Computed values

Within r²SCAN, an O vacancy with added 2 H near the interface of amorphous SiO₂ on amorphous InGaZnO₄ (model 2) (1.3 Å into the amorphous InGaZnO4 from interface 2) (remark: one site in one model; a lower structure may be missing; the passivant doesn't stay bonded at the defect; an unsure charge correction; not checked against measurements) is found to have a BE (positive if bound) vs. 2 separate interstitial H 5.0 Å into a-InGaZnO₄, EF set at the a-InGaZnO₄ VBM of -0.08 eV and a H binding energy, positive when bound, referenced to 2 separate H_i 5.0 Å into a-InGaZnO₄, EF at mid-gap of a-InGaZnO₄ of -0.08 eV.